Calculations on cadmium tin phosphide chalcopyrite ((001) biaxial strain, ε = -1.5%) with SevenNet-l3i5 (machine-learned potential) yield a strain energy E_s of 2.726 meV per atom and an average in-plane stress (tensile positive) of -1.117 GPa.

Calculations on Ta2IrNi8 (C2/m, no. 12) ((001) biaxial strain, ε = -0.75%) with PET-OMat-S (machine-learned potential) yield a strain energy E_s of 1.608 meV per atom and an average in-plane stress (tensile positive) of -2.781 GPa.

Calculations on beta-InSe (P63/mmc) (+1.12% shear strain between [11-20] and [1-100]) with r²SCAN+D3(BJ) yield a strain energy E_s of 0.271 meV per atom and a σ_shear of 0.263 GPa.

Calculations on Ga2Al3P5 (R3m, no. 160) (uniaxial [11-20] strain of +3.6%) with PET-MAD-S 1.6 (machine-learned potential) yield a strain energy E_s of 9.885 meV per atom and a uniaxial normal stress (compression negative) of 4.292 GPa.

With GFN1-xTB (tight binding), we obtain for Bi8Te3 (R-3m, no. 166) (uniaxial [0001] strain of -2%) a strain energy E_s of 1.373 meV per atom and a uniaxial normal stress (compression negative) of -0.668 GPa.

With PBEsol+D3(BJ), we obtain for MgHg2S3 (Cc) (-1.2% uniaxial strain along [010]) a strain energy E_s of 0.333 meV per atom and a uniaxial normal stress (compression negative) of -0.463 GPa.

Calculations on zinc silicate-V ((001) biaxial strain, ε = -1.5%) with DFT-r2SCAN yield a strain energy E_s of 4.230 meV per atom and an average in-plane stress (tensile positive) of -4.633 GPa.

With DFT-r2SCAN, we obtain for MnFe3Pd3Ni (Pmm2, no. 25) ((001) biaxial strain, ε = +2.4%) (remark: doubtful) a strain energy E_s of 14.45 meV per atom.

Calculations on C7H8N4Te (P2_1, no. 4) ((010) biaxial strain, ε = -3%) with rVV10 yield a strain energy E_s of 0.851 meV per atom and an average in-plane stress (tensile positive) of -0.508 GPa.

Calculations on Cd3Zn5S6Te2 (P3m1, no. 156) ((0001) biaxial strain, ε = -0.8%) with SevenNet-0+D3(BJ) (machine-learned potential) yield a strain energy E_s of 0.936 meV per atom and an average in-plane stress (tensile positive) of -0.802 GPa.

Calculations on beta-tin (under +4.5% shear between [110] and [001]) with GFN1-xTB (tight binding) yield a strain energy E_s of -1.265 meV per atom and a σ_shear of -0.529 GPa.

With DFT-PBEsol, we obtain for In3B2As5 (Imm2) (+3% biaxial strain in the (100) plane, other dimensions held) a strain energy E_s of 21.94 meV per atom and an average in-plane stress (tensile positive) of 5.159 GPa.